First-principles data

crystal, symmetry, case, method, remark, result
AgBiS₂, #166, "(112̄0) surface plane, 4.1 Å film", PBEsol+D3(BJ), doubtful: it includes the strain energy of another functional's geometry, surface energy 0.38 J m⁻²
SrCa₃O₄, #12, -, optB88-vdW, doubtful, effective mass of electrons 0.55 m₀
NbWMo₂Se₈, #25, "neutral missing molybdenum atom (site 1 of 2), 24-atom cell, from the pure elements", LAK, doubtful: it includes the strain energy of another functional's geometry, defect formation energy 5.43 eV
palladosilicide (Pd₂Si), -, "substitutional bismuth on the silicon site (site 2 of 2), 16.7% Bi", GGA-PBEsol, -, density of states N(E) averaged over approximately EF ± 0.4 eV 0.180 states/eV per atom
BaSrRuO4, I4mm, "(100) surface, 9.7 Å film", GGA-PBEsol, -, surface energy 1.10 J m⁻²
KRb₃Pd₆Te₈, #5, -, WC, -, effective mass of electrons 0.57 m₀
AlBiO₃, #148, "(112̄0) surface plane, 10.1 Å film", PBE+D3(BJ), -, calculated minimum direct band gap 2.577 eV
In₄AlP₄Sb, #8, "(010) surface plane, 4.2 Å film", MACE-MPA-0 (machine-learned potential), -, surface energy 0.46 J m⁻²
Tl3SbS3, R3m, -, MACE-MPA-0 (machine-learned potential), -, average volume per atom 30.3 Å³ per atom
PbCdTe₂, #160, "substitutional gold on the cadmium site, 1 in 7", LDA, doubtful: it includes the strain energy of another functional's geometry, ΔE_sub 0.88 eV
Ti3Nb2Ru5, P2/m, -, GGA-PBEsol, -, calculated energy band gap 0.00 eV
Al₄TeSeS₂, -, "neutral missing sulfur atom (site 2 of 2) in a sheet, 32-atom cell", r²SCAN, doubtful, E_vac − E_CBM 4.29 eV
Ti₃S₄, #176, -, PET-MAD-S 1.6 (machine-learned potential), without LO-TO splitting, highest phonon wavenumber at q = 0 (without LO–TO splitting) 392 1/cm
Mg₃Ru₂, #213, "(001) surface plane, 6.9 Å film", GGA-PBE, -, work function 3.35 eV
BiSc₃SeTe₅, #8, "nanosheet, 2 layers", LDA, -, cleavage energy Ecl 0.30 J m⁻²
SrCu₂Sb₂, #129, -, GGA-PBEsol, -, ΔEf -0.46 eV per atom